{"formula": "single Ni atom adsorbed at an A-type, square-microfaceted step of Re(0001)", "xc": "transition-state theory on RPBE with r²SCAN+rVV10's prefactor", "remark": "the same calculation in r2SCAN+rVV10 missed its lab check on barriers; the prefactor is assumed, and may be tenfold off", "rate per path of descending the step by exchange (25 °C) [s⁻¹]": 0.29, "rate per path of descending the step by exchange (100 °C) [s⁻¹]": 130, "rate per path of descending the step by exchange (250 °C) [s⁻¹]": 130000, "rate per path of descending the step by exchange (400 °C) [s⁻¹]": 6e+06}